compound; system; theory; remark; quadrupole coupling C_Q of ⁶⁷Zn [MHz]; field-gradient asymmetry η
a-InGaZnO₄ (cooling rate 270 K/ps); "Zn atom (neighbours O at 1.90, 2.04 and 2.12 Å; H at 1.66 Å; nearest metal Ga at 2.79 Å; 1.66 Å from the defect) at an O vacancy holding one H (charge +1; as H on metal; the missing O was bonded to 1 In and 3 Zn; nearest metals Zn at 1.9 Å, Zn at 1.9 Å, Zn at 2.3 Å, In at 2.4 Å and Ga at 3.6 Å)"; HSE06 on r²SCAN geometries; "such values missed their lab check; a learned potential made the glass; the sign means little, as η is near 1"; -26.5; 0.88